tetragonal Ba1 Pt2 Si2 (space group I4/mmm) / r2SCAN / ρ<sub>calc</sub>: 8.94 g/cm^3 / cohesive energy: 5.40 eV atom⁻¹ / DOS at E<sub>F</sub>: 0.445 per eV per atom
(2/3 CN + 1/3 Cl)/3C-SiC(111) (C face) / PBEsol (remark: counted from the hydrogen-terminated face) / surface stress change: -2.51 N/m
C point defect in the Al<sub>15</sub>Ga<sub>21</sub>N<sub>36</sub> host / HSE06 level and multiphonon plus radiative capture, with detailed balance / DLTS T<sub>max</sub>: 595 K
AcPtSn (space group P63/mmc) / r2SCAN+rVV10 / ρ<sub>calc</sub>: 10.93 g/cm^3 / ΔE vs. competing phases: 47 meV per atom / cohesive energy: 5.52 eV atom⁻¹ / DOS at E<sub>F</sub>: 0.80 per eV per atom
triclinic B1 Li1 O24 Si11 (space group P1) / r2SCAN / ρ<sub>calc</sub>: 1.55 g/cm^3 / ΔE vs. competing phases: 50 meV per atom / cohesive energy: 6.36 eV atom⁻¹
CN|Ge1Si1Ge4|CN with 20×10¹² electrons per cm² / Quantum ESPRESSO (PBE, charged gate) / Stark shift of the band gap: -142 meV
orthorhombic In2 Nd1 Rh1 (space group Cmcm) / r2SCAN / enthalpy of formation: -0.73 eV atom⁻¹
Cs2Pt3S4 (space group Fmmm) / r2SCAN+rVV10 / ρ<sub>calc</sub>: 6.89 g/cm^3 / ΔE vs. competing phases: -18 meV per atom / cohesive energy: 4.46 eV atom⁻¹
tetragonal LaC<sub>2</sub> / r2SCAN+rVV10 / enthalpy of formation: -0.33 eV atom⁻¹; vs experimental value: formation enthalpy = -17 kcal/mol (298 K)
tantalum-doped MoS<sub>2</sub> containing 25 mol% WS<sub>2</sub>, with a dopant concentration of 10^18.5 cm⁻³, after growth in 10^−4 bar of hydrogen at 1100 °C and anion share 0 followed by annealing at 675 °C / our DFT code (r2SCAN) (remark: hydrogen from H2 or its compound with the anion, whichever gives it the lower chemical potential; in holes, at the solubility limit) / base-10 logarithm of the doping limit per cm³: 20.86
InAlS3 (space group Pnnm), (100) surface / r2SCAN+rVV10 / surface energy σ: 0.12 J/m^2
trigonal I1 In1 O6 Zn1 (space group P321) / HSE06 / calculated band gap E<sub>g</sub>: 2.99 eV
hexagonal Cu1 La1 Pb1 (space group P6<sub>3</sub>mc), (10-12) surface plane / RPBE / ΔE_C (RPBE): 2.30 eV
Si: silicon with 2 B added and 3 Si removed, in charge state −1, structure 38d388 / our DFT code (PBEsol) / E − E<sub>initial</sub>: -0.30 eV
orthorhombic Ge1 Rh2 Sb1 (space group Pmn2<sub>1</sub>), ISPIN = 1 / r2SCAN / ρ<sub>calc</sub>: 9.83 g/cm^3 / cohesive energy: 4.88 eV atom⁻¹ / DOS at E<sub>F</sub>: 0.154 per eV per atom
YAuBi (space group F-43m) / r2SCAN+rVV10 / enthalpy of formation: -0.69 eV atom⁻¹